Calculated properties

The lanthanum–yttrium complex (LaHf–YHf) in hafnium silicate (HfSiO4) (space group I41/amd) (charge 0, spin 1, about C1 symmetry, nucleus: La with 8 O at 2.29 to 2.48 Å, part of the defect, 4.84 Å from the atom with the most spin) was studied in r²SCAN on HSE06 geometries (remark: the defect's images may have set the spin's place; the isotropic part lacks core polarization), where its A_iso(¹³⁹La) equals 28.5 MHz and its anisotropic HF constant b of ¹³⁹La (defined by A∥ = a + 2b) equals 19.2 MHz.
Within DFT-r2SCAN, an O atom (neighbours In at 2.09 Å (which has 6 O), In at 2.14 Å (5 O), In at 2.22 Å (5 O); 2.62 Å from the defect) at interstitial H (charge -1; as H on metal; nearest metals Zn at 1.7 Å, In at 2.0 Å, Zn at 2.5 Å, In at 3.1 Å and In at 3.3 Å) in amorphous In-Zn-O with In:Zn = 2:1 (remark: not checked against measurements; a learned potential made the glass; usually not the lowest form at this charge; includes a lasting rearrangement of the glass; without the cell's charged background, about 0.2 eV higher per unit of positive charge; with the core hole its sign may differ) is found to have an initial-state O 1s binding energy relative to the average for oxygen in the defect-free film of -0.64 eV and a ΔEB(O 1s, initial state) with respect to the same site in the defect-free cell of -0.55 eV.
Within optB86b-vdW on r²SCAN geometries, In migration by the vacancy mechanism in MoP (space group P-6m2) (on P's site, paired with a vacancy of P, rich limits set by the pure elements or spontaneous vacancies, ignoring other compounds) (remark: the same calculation in r2SCAN missed its lab check; diffusion in real samples may be far faster) is found to have a Q with thermal equilibrium vacancies (Mo-rich limit) of 3.60 eV and a Q with thermal equilibrium vacancies (P-rich limit) of 4.97 eV.
B migration by the interstitial mechanism in CaF2 (space group Fm-3m) (path: the lowest for long-range travel, charge -1) was studied in DFT-PBEsol (remark: a rival form or path lies close; the supercell may bias an open shell's anisotropy; not checked against measurements), where its minimum ∂Em/∂ε_biax over orientations, (001) plane, tensile strain positive equals -63 meV/%, its highest slope of migration energy vs. tensile biaxial strain in the (001) plane among hop orientations equals 37 meV/%, its min. dE_m/dε over orientations (uniaxial stress ∥ [110], tensile ε > 0) equals -80 meV/% and its upper limit over orientations of the slope of hopping barrier versus tensile strain, uniaxial loading along [110] equals 47 meV/%.